DFT results

HgMn2MgTe4 in No. 6 | PBEsol+SOC (remark: not the ground state) | magnetic moment per atom: 1.25 μB per atom